Within r2SCAN+rVV10//rev-vdW-DF2, the reaction NiCp2* → Ni(Cp)* + (Cp)* on Ni/Si-terminated NiSi(111) precovered with 1.3 (Cp) per nm² (1.54 nm² surface supercell) (remark: the same calculation in rev-vdW-DF2 missed its lab check on clean surfaces' barriers; the saddle is mainly another motion than the bond's breaking) is found to have a forward barrier E_a,fwd, referenced to the adsorbed reactant of 1.11 eV. Within harmonic transition-state theory on optB88-vdW//rev-vdW-DF2, Co(CH2CCH2)(CO)(a) → Co(CO)(a) + CH2CCH2(a) on the cobalt (0001) surface (remark: the same calculation in rev-vdW-DF2 missed its lab check on barriers; the saddle has no imaginary mode on a rigid slab) is found to have a 200 °C forward rate constant, log10(k/s⁻¹) of 6.7, a 300 °C forward rate constant, log10(k/s⁻¹) of 7.9 and a 400 °C forward rate constant, log10(k/s⁻¹) of 8.7. An In atom (in C2H6In; bonded to 2 C, and to 2 F of the surface) of reacted InMe3 (split into C2H6In (on Al and F) and CH3 (on Al)) on (0001)-oriented AlN with three-quarters of a monolayer of fluorine atoms, referenced to the topmost aluminum layer (at a coverage of 1.00/nm²) was studied in r2SCAN ΔSCF on r2SCAN+rVV10 geometries (remark: its lab check passed, but had no case like this; the slab has an unscreened polarization field; the slab's own field lowers the top's lines by roughly 0.55 eV against the substrate's; its calibration, in a metal, may not carry over; other products may be lower), where its In 3d5/2 binding energy (referenced to the vacuum level of the adsorbate-free surface, calibrated to one measured line) equals 451.85 eV. the third transition state in the aqueous cleavage of the Si-O bond of Si(OH)2-O in the ring Si(OH)2O(SiH2O)4 (a cluster model of SiO2) by HF with HCl (3 further explicit waters, etchant at 1 mol/L, its parts already together, associative path; at this point: Si-O breaks) was studied in ωB97M-V/SMD//B3LYP-D4, where its Si-O WBO (bond to leaving group) equals 0.20, its IAO-derived charge of the silicon center equals 1.97 e and its charge of the departing O atom in the intrinsic atomic orbital basis equals -0.88 e. Within r2SCAN+rVV10, an α-In2Se3-type monolayer of In2S3 (at +2% biaxial strain, in a form with sixfold metals and the middle anion off-centre, on the polar form's lattice) (remark: not checked against measurements) is found to have a relative energy (polar phase set to zero) of 29.81 meV per 5-atom cell. Within DFT-r2SCAN, a vacancy–germanium defect pair (V_O–Ge_Y) in cubic yttrium sesquioxide (Y site (6 × O, 2.25–2.33 Å), q = +1) is found to have a Bader charge on a single O atom at 2.5 Å from the defect centre of -1.42 e, a Bader charge on a single O atom at 2.6 Å from the defect centre of -1.42 e, an avg. Bader charge (3 O sites, 2.8 Å from defect center) of -1.42 e, an avg. Bader charge (2 Y sites, 2.9 Å from defect center) of 2.16 e, a Bader charge on a single Y atom at 3.1 Å from the defect centre of 2.14 e and a Bader charge on a single O atom at 3.3 Å from the defect centre of -1.48 e. A nitrogen–magnesium defect pair (N_O–Mg_In) in bixbyite diindium trioxide (No. 206) (charge +1, spin 1/2, on the In site with 6 O at a mean 2.19 Å, about C1 symmetry, nucleus: In with 5 O at 2.12 to 2.24 Å and 1 N at 2.29 Å, 2.29 Å from the atom with the most spin) was studied in r2SCAN on HSE06 geometries, where its Voronoi spin population of the atom equals -0.003 electrons. Within PBEsol ΔSCF on r2SCAN+rVV10 geometries, a Ge atom (in C6H18Cl2GeSbSi2; bonded to 2 Cl and Sb, and to O of the surface) of the adsorbed product of the step O-GeCl3* + Sb(SiMe3)3 → O-GeCl2(Sb(SiMe3)2)* + SiMe3Cl (earlier: GeCl4 binds at O-H and loses Cl as HCl) on α-cristobalite SiO2(101) surface with 4.9 single silanol groups per nm² (at a coverage of 0.61/nm²) (remark: not checked against measurements; a 3p hole stands in for the 3d one; the product may have lower forms; less sure, as electrons probably drifted into a level that the hole pulls down) is found to have a XPS chemical shift of Ge 3d5/2 vs. Ge bonded to 4 Cl in GeCl4(g) of -1.96 eV. Within DFT (LDA), an SnS-type monolayer of PbSnSSe (Sn and S above, Pb and Se below) (uniform polarization reversal at fixed lattice) (remark: not checked against measurements) is found to have a switching barrier E_b of 15.55 meV per 4-atom cell. Within r2SCAN+rVV10, the etch step SOCl2(g) → Cl (on 1 Ni) + SOCl (on 2 Ni and 1 O), with the surface's Ni-O parted (SOCl2 breaking its S-Cl bond) on bare NiO(100) (1.38 nm² cell) (remark: no Hubbard U) is found to have a zero-point energy correction to the reaction energy, from separated reactants to product of 0.03 eV. Within HSE06 on r2SCAN geometries, an O atom (bonded to 4 In at 2.12 to 2.26 Å) in amorphous InGaZnO_x (In/Ga/Zn molar ratio 5/1/3) (no defects, quench #5) (remark: such values missed their lab check; a learned potential made the glass) is found to have an electric quadrupole coupling constant C_Q of the O-17 nucleus of -1.71 MHz. Within PBE0-D4//rev-vdW-DF2, solid Hf(C5Me5)2H2 (molecular crystal, sp. gr. P21212, primitive cell with 8 formula units, hypothetical packing borrowed from the Zr analogue) (remark: the same calculation in rev-vdW-DF2 missed its lab check on differences between like compounds) is found to have a sublimation energy at 0 K without ZPE of 100.6 kJ/mol, an estimated sublimation enthalpy ΔH_sub at 298 K (static ΔE_sub − 2RT) of 95.7 kJ/mol and a static sublimation energy (D4 dispersion term only) of 114.6 kJ/mol. A surface Ge atom (bonded to 3 Ge, and to Cl of the adsorbate; 0.6 Å below the adsorbate-free surface's top heavy atom) beside intact adsorbed TiCl4 on adsorbate-free Ge(100) with buckled Ge-Ge dimers in a p(2×2) arrangement (at a coverage of 0.78/nm²) was studied in r2SCAN ΔSCF on r2SCAN+rVV10 geometries (remark: its lab check passed, but had no case like this; a 3p hole stands in for the 3d one), where its Ge 3d5/2 binding energy (referenced to the vacuum level of the adsorbate-free surface, calibrated to one measured line) equals 34.24 eV, its E_B(Ge 3d5/2) − E_B(substrate Ge 3d5/2) equals 0.44 eV, its initial-state contribution to the Ge 3d5/2 core-level shift relative to the substrate peak equals 0.32 eV and its final-state (screening) contribution to the Ge 3d5/2 binding energy shift from the substrate line equals 0.12 eV. The band of the O-H stretch of hydrogen-bonded OH bonded to two Al and Hf (2 modes per cell) at the reacting site after the step O-H* + HfBr4 → O-HfBr3* + HBr on hydroxylated α-Al2O3(0001) with a bridging OH density of 15.3 nm⁻² (1.4 nm² supercell) was studied in DFT-PBEsol (remark: not checked against measurements; the product may have lower forms; rough, from few k-points), where its per-cell infrared absorption intensity summed over x and y in the surface plane equals 2100 km/mol. Iron incorporated on the lanthanum sublattice (Fe_La) in A-lanthanum sesquioxide (total spin moment of 7 μB in the +2 charge state and 6 μB in the +1 charge state) was studied in DFT-HSE06 (remark: one vibration describes it poorly; from an extrapolated curve; such values missed their lab check), where its S_HR in charge state +2, from the geometry of charge state +1 equals 52. A surface Ti atom (bonded to 3 O and H, and to Cl of the adsorbate; 0.6 Å above the adsorbate-free surface's top heavy atom) beside intact adsorbed TaCl5 on TiN(111), with a full layer of O in the places of the next N, and H on one O in three (coverage 1.08 per nm²) was studied in r2SCAN ΔSCF on r2SCAN+rVV10 geometries (remark: its lab check passed, but had no case like this; an idealized termination; its calibration, in a metal, may not carry over; a bond of the surface opens), where its Ti 2p3/2 binding energy (referenced to the Fermi level, calibrated to one measured line) equals 455.88 eV. Within binary-encounter-Bethe (BEB) theory on G0W0 levels//ωB97X-D3(BJ), gaseous RuH2(PF3)3 (name: dihydridotris(trifluorophosphine)ruthenium) (remark: not checked against measurements) is found to have an electron-impact ionisation rate coefficient for Maxwellian electrons at kT = 2 eV of 3.5e-16 m³/s, an electron-impact ionisation rate coefficient for Maxwellian electrons at kT = 3 eV of 3e-15 m³/s, an electron-impact ionisation rate coefficient for Maxwellian electrons at kT = 5 eV of 2.2e-14 m³/s and an electron-impact ionisation rate coefficient for Maxwellian electrons at kT = 10 eV of 1.3e-13 m³/s. Within harmonic transition-state theory on rev-vdW-DF2, the reaction MoH2Cp2* → MoH2(cyclo[CCHCHCHCH])(Cp)* + H* on Mo(110) precovered with 4.6 H per nm² (1.75 nm² cell) (remark: this method missed its lab check on clean surfaces' barriers; an adsorbate's ring lies on the surface, and has nearly left its metal; may be too fast, as any rise to the separated fragments isn't counted) is found to have a 200 °C forward rate constant, log10(k/s⁻¹) of 4.7, a 300 °C forward rate constant, log10(k/s⁻¹) of 6.2 and a 400 °C forward rate constant, log10(k/s⁻¹) of 7.2. Within LAK on r2SCAN geometries, an O atom (bonded to 2 In and 1 Ga; to 1 In and 1 Ga without the defect; 3.54 Å from the defect) at an O vacancy holding two H (charge 0; as two H on metals; the missing O was bonded to 1 In and 2 Ga; nearest metals Ga at 2.0 Å, Ga at 2.2 Å, In at 2.7 Å, In at 3.4 Å and In at 3.6 Å) in amorphous InGaZnO_x (In/Ga/Zn molar ratio 3/1/1) (remark: such values missed their lab check; a learned potential made the glass) is found to have an electric quadrupole coupling constant C_Q of the O-17 nucleus of 5.27 MHz. Within HISS, interstitial H in amorphous In-Al-Zn oxide (In:Al:Zn = 3:1:2) (remark: a learned potential made the glass; not checked against measurements; leaves out levels buried in the valence band; some of its traps are shallow in r2SCAN, and may ionise in a larger cell) is found to have a std. dev. over sites of the occupied Kohn-Sham defect eigenvalue, charge -1, hydroxyl adjacent to two trapped electrons of 0.51 eV. P vacancy near the pseudomorphic In0.5Ga0.5As/InP(001) interface (d_int = 2.3 Å (in InP, from interface #1)) was studied in DFT-HSE06 (remark: one site in one model; a metastable level; this method missed its lab check), where its (0/-1) charge transition level above the VBM of In0.5Ga0.5As equals 0.51 eV. Within DFT-HSE06, a vacancy–indium defect pair (V_Ga–In_Ga) in gallium mononitride (GaN) (charge 0, spin 3/2, about Cs symmetry, nucleus: Ga with 4 N at 1.92 to 1.94 Å, 1.94 Å from the atom with the most spin, mean of 2 alike) is found to have a ⁶⁹Ga quadrupolar coupling constant C_Q of 12.4 MHz, a quadrupolar asymmetry parameter η_Q of 0.31, a Voronoi spin population of the atom of -0.005 electrons, a s-orbital spin population in the atom's PAW sphere of -0.006 electrons, a p-projected spin magnetization within the atom's PAW sphere of -0.010 electrons and a d-orbital spin population in the atom's PAW sphere of 0.009 electrons. A C atom (in C2H5; bonded to 2 H and C, and to Si of the surface) of reacted ZnEt2 (split into C2H5Zn (on C and Si) and C2H5 (on Si)) on clean (11-20) surface of the 4H polytype of SiC (at a coverage of 0.93/nm²) was studied in PBEsol ΔSCF on r2SCAN+rVV10 geometries (remark: its lab check passed, but had no case like this; other products may be lower), where its C 1s binding energy (referenced to the vacuum level of the adsorbate-free surface, calibrated to one measured line) equals 289.09 eV and its E_B(C 1s) − E_B(substrate C 1s) equals 0.99 eV. Within DD-r2SCAN, a silicon–carbon defect pair (Si_N–C_N) in β-trisilicon tetranitride (No. 176) (lowest-energy configuration for each charge state) (remark: the pair may not be bound; its two charges lie on unlike sites or axes; not checked against measurements) is found to have a (0/-2) defect level above the top of the valence band of 5.15 eV, a pressure coefficient of the (0/-2) charge transition level with respect to the valence band edge of -8 meV/GPa and a rate of change with pressure of E_C − E_T for the (0/-2) level of 22 meV/GPa.